Simulation summary

Within PET-OMat-S (machine-learned potential), La2PdPtGa2N2 (space group P2_1/m, no. 11) is found to have a formation energy per atom of -1.00 eV atom⁻¹.
Within r²SCAN, Ba2BiO3F (space group P4/nmm, no. 129) is found to have a formation energy per atom of -2.55 eV atom⁻¹.
Within rev-vdW-DF2, BiSeBr (space group P2_1/m, no. 11) is found to have a formation energy per atom of -0.67 eV atom⁻¹.
Within r²SCAN, Hf2WCo3AlGe2 (space group Pm) is found to have a formation energy per atom of -0.29 eV atom⁻¹.
ZrTiSn2S8 (space group C2/m, no. 12) was studied in TM (remark: doubtful: it includes the strain energy of another functional's geometry), where its formation energy per atom equals -0.98 eV atom⁻¹.
Mg2ZrCu (space group P4/mmm, no. 123) was studied in HSE (remark: doubtful: it includes the strain energy of another functional's geometry), where its formation energy per atom equals 0.00 eV atom⁻¹.
Within WC, Pd4InSn2Sb (space group I4/mmm, no. 139) (remark: doubtful: it includes the strain energy of another functional's geometry) is found to have a formation energy per atom of -0.21 eV atom⁻¹.
Within r²SCAN, Fe5Ge2Si (space group Fmmm, no. 69) (remark: not the ground state; doubtful: it includes the strain energy of another functional's geometry) is found to have a formation energy per atom of 0.13 eV atom⁻¹.